First-principles data

| Crystal | Case | Theory | Remark | Greatest force pulling the H2O back [eV/Å] | Rise of the H2O at the greatest force [Å] | Angle of its flight from the normal (as the H2O comes clear) [degrees] | Kinetic energy of its lateral motion (as the H2O comes clear) [eV] | Kinetic energy of its rotation and vibration (as the H2O comes clear) [eV] | Kinetic energy of the slab (as the H2O comes clear) [eV] |
|---|---|---|---|---|---|---|---|---|---|
| HCl-modified a-HfO2 (7.5 HCl per nm² added to the bare surface) | recoil ejection of H2O from the surface, single trajectory, 0.671 eV kick to the whole H2O along the outward normal, not covalently bound, O 0.14 Å below the topmost atom, 1.19 nm² surface cell at 0 K | r²SCAN molecular dynamics | may be off, as the trajectory didn't conserve energy well; a learned potential made the glass | 0.43 | 0.42 | 16 | 0.01 | 0.00 | 0.04 |